Ti₂S₂SeTe in P3m1, trigonal by r2SCAN+rVV10 => electronic DOS in a window of about ±0.2 eV centered on the Fermi energy 0.380 states/eV per atom
CsRbK2O4 in C2 by r2SCAN => average volume per atom 21.6 Å³ per atom
TeAsCl in P6₃mc, hexagonal by LDA => calculated smallest direct gap 0.986 eV
Cd₂PbS₂Te in I4̄m2, tetragonal by r2SCAN+rVV10 (remark: doubtful) => directionally averaged hole effective mass (harmonic mean) 1.086 mₑ
Mg₂AgZn₃ in R3̄m, rhombohedral by PET-OMat-S (machine-learned potential) => lowest optical-branch frequency at the BZ center (negative for an imaginary mode) 55.31 cm-1
LiAg₄Br₅ in I4/m, tetragonal by PBEsol => electron effective mass m* 0.22 mₑ
MnSTe in F-43m by TM (remark: doubtful: the cell isn't fully relaxed) => average volume per atom 18.5 Å³ per atom
WRuCu2 in I4/mmm by PBEsol => ΔEf 0.24 eV per atom
MoV₂C₂ in R3̄m, rhombohedral by r2SCAN => ΔEf -0.37 eV per atom
LaCo₂Al in R3̄m, rhombohedral, at the lattice parameters of LaPd₂Al by PET-OMat-S (machine-learned potential) (remark: without LO-TO splitting) => highest-frequency Γ mode without LO–TO splitting 286 cm-1
Ag₂HgGeS₃Te in Cm, monoclinic by r2SCAN0 => average volume per atom 24.9 Å³ per atom
TiNbPt6 in P4/mmm, on the lattice of TiNbRu6 by PBEsol => room-temperature resistivity 34.4 uOhm cm